Simulation summary

At the r²SCAN level, Ni14O15 (C2/m) shows a computed E_gap of 0.0 eV. According to r2SCAN+rVV10, SrY2Te4 (P2/m) has a lattice thermal conductivity along the most conductive direction at room temperature (BTE, r2SCAN) of 4.72 W/m·K. According to HSE06, MoO3 (molybdic anhydride) (P-1) has a computed E_gap of 2.9 eV. In experiments on MoO3 (Pnma), the band gap is 2.9 eV. At the r²SCAN level, the (11-20) AlBeGa3MgMn2Mo3O16 surface (P3m1) shows a γ_surf of 1.4 J m-2. According to r2SCAN0, Ba2Hg(BO3)2 (Pnnm) has a static dielectric constant of 7. At the PBEsol level, B1 lanthanum monotelluride (wavelength: 633, thickness: 10) shows an a* − b* of 11. According to r2SCAN+rVV10, La4Mg2P3S2 (P-3m1) has a rigidity modulus of 48 GPa and a Young's modulus of elasticity of 119 GPa. According to HSE06, MgMo2N2S2 (P-3m1) has a computed smallest valence-to-conduction band separation at the same k-point of 2.52 eV, a computed band gap with SOC of 1.40 eV, a crystallographic density Dx of 5.21 g/cm3 and an energy relative to competing phases of 63 meV atom⁻¹.